Calculated properties

When NpLiKBr6 in P-31c, no. 163 is calculated with r2SCAN+rVV10, the magnetic moment is 0.00 μB/atom.
We ran r2SCAN on CoNi3 in P4/nmm and found that its magnetic moment is 1.00 μB/atom. In the lab, Co0.25Ni0.75 (alloy, fcc, Fm-3m) shows a saturation moment per atom of 0.876 μB (298 K).
When Na2PaUSe4 in P2/m is calculated with r2SCAN+rVV10, the magnetic moment is 0.00 μB/atom.
We ran r2SCAN+U on Pd4Cu3BaO12 in Im-3, no. 204 and found that its magnetic moment is 0.15 μB/atom.
We ran r2SCAN+rVV10 on Ba2RhAuAs2 in P-6m2 and found that its magnetic moment is 0.00 μB/atom.
When Ir4Eu3Ge4 in I-43m, no. 217 is calculated with r2SCAN, the magnetic moment is 0.00 μB/atom.
When SnNi2Ca2 in Cmmm, no. 65 is calculated with r2SCAN, the magnetic moment is 0.00 μB/atom.
We ran r2SCAN+U+rVV10 on Cs2VIBr5 in I4mm and found that its magnetic moment is 0.11 μB/atom.
We ran r2SCAN on Y2MgCo2 in Immm and found that its magnetic moment is 0.00 μB/atom.
When Yb2LuBiO6 in P21/c is calculated with r2SCAN, the magnetic moment is 0.00 μB/atom.
When VMo3Cr4 in Pmmm is calculated with r2SCAN, the magnetic moment is 0.12 μB/atom.
We ran r2SCAN+rVV10 on InGa2UCl8 in P2/m and found that its magnetic moment is 0.00 μB/atom.
When Ga3VZr4 in I4/mcm, no. 140 is calculated with r2SCAN, the magnetic moment is 0.24 μB/atom.
We ran r2SCAN on Sc6RhZn3 in P21/m and found that its magnetic moment is 0.07 μB/atom.
We ran r2SCAN on Nb4NiS8 in P63/mmc, no. 194 and found that its magnetic moment is 0.13 μB/atom.
We ran r2SCAN on Al2Fe in Fd-3m, no. 227 and found that its magnetic moment is 0.00 μB/atom.
When EuLi2Ge in Pmmn, no. 59 is calculated with r2SCAN, the magnetic moment is 1.75 μB/atom.
When MoF5 in C2/m is calculated with r2SCAN+U+rVV10, the magnetic moment is 0.00 μB/atom.
We ran r2SCAN+rVV10 on Fr2PdP in Amm2 and found that its magnetic moment is 0.00 μB/atom.
When MnCsP6O18 in P-1, no. 2 is calculated with r2SCAN+U, the magnetic moment is 0.15 μB/atom.
We ran r2SCAN on PuGd2O6 in Immm, no. 71 and found that its magnetic moment is 1.78 μB/atom.
When Na4Sc3MoO8 in R-3m is calculated with r2SCAN+U, the magnetic moment is 0.00 μB/atom.
When Pt8Cr2W in Immm, no. 71 is calculated with r2SCAN, the magnetic moment is 0.00 μB/atom.
When Cu2NiF5 in Cmcm is calculated with r2SCAN+U, the magnetic moment is 0.00 μB/atom.
We ran r2SCAN+U on Cr3Mn13O32 in C2/m, no. 12 and found that its magnetic moment is 0.94 μB/atom.
We ran r2SCAN on RuMnV6 in Amm2, no. 38 and found that its magnetic moment is 0.01 μB/atom.
When WCrP2 in Imm2 is calculated with r2SCAN, the magnetic moment is 0.00 μB/atom.
We ran r2SCAN on Ba2GeIr3O12 in R-3m and found that its magnetic moment is 0.00 μB/atom.
We ran r2SCAN+U on SnCoF6 in R-3, no. 148 and found that its magnetic moment is 0.00 μB/atom.
We ran r2SCAN on Ir5Rh4Co2 in C2/m, no. 12 and found that its magnetic moment is 0.00 μB/atom.
When Zn2ZrY in P4/mmm, no. 123 is calculated with r2SCAN, the magnetic moment is 0.00 μB/atom.
We ran r2SCAN on Pd8VTi2 in C2/m, no. 12 and found that its magnetic moment is 0.00 μB/atom.